Computed values

Ir$_3$Nb$_2$Rh (space group Cmmm) was studied in r2SCAN meta-GGA, where its 4d-projected electron count per Nb site in the occupied bands equals 4.1, its niobium 4d band centre (filled states only, Fermi level at zero) equals -3.58 eV, its 4d-projected electron count per Rh site in the occupied bands equals 8.2, its rhodium 4d band centre (filled states only, Fermi level at zero) equals -3.47 eV, its 5d-projected electron count per Ir site in the occupied bands equals 7.9 and its iridium 5d band centre (filled states only, Fermi level at zero) equals -3.61 eV. O$_{11}$Pb$_2$Se$_2$V$_2$ (space group P$\bar{1}$) was studied in r2SCAN meta-GGA, where its 6s-projected electron count per Pb site in the occupied bands equals 1.9, its centroid of the occupied Pb 6s PDOS (E$_{VBM}$ = 0) equals -5.15 eV, its 6p-projected electron count per Pb site in the occupied bands equals 0.8, its centroid of the occupied Pb 6p PDOS (E$_{VBM}$ = 0) equals -3.21 eV, its 3d-projected electron count per V site in the occupied bands equals 2.9 and its centroid of the occupied V 3d PDOS (E$_{VBM}$ = 0) equals -3.38 eV. AuCo$_3$Sc$_4$ (space group P4/mmm) was studied in r2SCAN meta-GGA, where its 3d-projected electron count per Sc site in the occupied bands equals 2.0, its scandium 3d band centre (filled states only, Fermi level at zero) equals -1.74 eV, its 3d-projected electron count per Co site in the occupied bands equals 7.9, its cobalt 3d band centre (filled states only, Fermi level at zero) equals -1.75 eV, its 5d-projected electron count per Au site in the occupied bands equals 9.6 and its gold 5d band centre (filled states only, Fermi level at zero) equals -5.22 eV. Within r2SCAN meta-GGA, YbCl2 (space group Pbca) is found to have a 5d-projected electron count per Yb site in the occupied bands of 0.9, a centroid of the occupied Yb 5d PDOS (E$_{VBM}$ = 0) of -6.47 eV, a 4f-projected electron count per Yb site in the occupied bands of 14, a centroid of the occupied Yb 4f PDOS (E$_{VBM}$ = 0) of -0.08 eV, a 3p-projected electron count per Cl site in the occupied bands of 5.4 and a centroid of the occupied Cl 3p PDOS (E$_{VBM}$ = 0) of -6.09 eV. Within r2SCAN meta-GGA, Ce3Nd5N8 (space group R-3m) is found to have a 5d-projected electron count per Ce site in the occupied bands of 1.6, a cerium 5d band centre (filled states only, Fermi level at zero) of -2.84 eV, a 4f-projected electron count per Ce site in the occupied bands of 1.0, a cerium 4f band centre (filled states only, Fermi level at zero) of -1.08 eV, a 5d-projected electron count per Nd site in the occupied bands of 1.5 and a neodymium 5d band centre (filled states only, Fermi level at zero) of -2.67 eV. Within r2SCAN meta-GGA, BaRe$_2$O$_8$·H$_2$O (space group P$\bar{1}$) is found to have a 5p-projected electron count per Ba site in the occupied bands of 5.9, a centroid of the occupied Ba 5p PDOS (E$_{VBM}$ = 0) of -9.46 eV, a 5d-projected electron count per Re site in the occupied bands of 3.9, a centroid of the occupied Re 5d PDOS (E$_{VBM}$ = 0) of -4.02 eV, a 2p-projected electron count per O site in the occupied bands of 4.8 and a centroid of the occupied O 2p PDOS (E$_{VBM}$ = 0) of -1.95 eV. Within r2SCAN meta-GGA, GaIn$_5$Sn (space group Imma) is found to have a 4p-projected electron count per Ga site in the occupied bands of 1.9, a gallium 4p band centre (filled states only, Fermi level at zero) of -4.02 eV, a 5s-projected electron count per Sn site in the occupied bands of 1.6, a tin 5s band centre (filled states only, Fermi level at zero) of -6.43 eV, a 5p-projected electron count per Sn site in the occupied bands of 2.2 and a tin 5p band centre (filled states only, Fermi level at zero) of -3.06 eV. BaSiZn (space group Pmmm) was studied in r2SCAN meta-GGA, where its 5p-projected electron count per Ba site in the occupied bands equals 6.0, its barium 5p band centre (filled states only, Fermi level at zero) equals -13.61 eV, its 3d-projected electron count per Zn site in the occupied bands equals 10, its zinc 3d band centre (filled states only, Fermi level at zero) equals -7.20 eV, its 3p-projected electron count per Si site in the occupied bands equals 3.9 and its silicon 3p band centre (filled states only, Fermi level at zero) equals -2.03 eV. Within r2SCAN meta-GGA, GaPd$_3$Sc (space group Cmcm) is found to have a 4p-projected electron count per Ga site in the occupied bands of 2.4 and a gallium 4p band centre (filled states only, Fermi level at zero) of -3.24 eV. Within r2SCAN meta-GGA, C$_2$Ca$_6$CoN$_7$ (space group P2$_1$2$_1$2) is found to have a 3d-projected electron count per Co site in the occupied bands of 7.6, a centroid of the occupied Co 3d PDOS (E$_{VBM}$ = 0) of -1.85 eV, a 2p-projected electron count per C site in the occupied bands of 2.0, a centroid of the occupied C 2p PDOS (E$_{VBM}$ = 0) of -7.40 eV, a 2p-projected electron count per N site in the occupied bands of 4.4 and a centroid of the occupied N 2p PDOS (E$_{VBM}$ = 0) of -3.80 eV. Rb$_2$Co(SO$_4$)$_2$·6H$_2$O Tutton's salt was studied in r²SCAN+U, where its 3p-projected electron count per S site in the occupied bands equals 1.2, its centroid of the occupied S 3p PDOS (E$_{VBM}$ = 0) equals -6.30 eV, its 2p-projected electron count per O site in the occupied bands equals 5.0 and its centroid of the occupied O 2p PDOS (E$_{VBM}$ = 0) equals -3.71 eV. C$_6$H$_{14}$ClEuN$_{10}$O$_7$ (space group P$\bar{1}$) was studied in r²SCAN+rVV10, where its 5d-projected electron count per Eu site in the occupied bands equals 1.1, its centroid of the occupied Eu 5d PDOS (E$_{VBM}$ = 0) equals -4.22 eV, its 4f-projected electron count per Eu site in the occupied bands equals 6.2, its centroid of the occupied Eu 4f PDOS (E$_{VBM}$ = 0) equals -1.26 eV, its 2p-projected electron count per C site in the occupied bands equals 2.2 and its centroid of the occupied C 2p PDOS (E$_{VBM}$ = 0) equals -6.09 eV.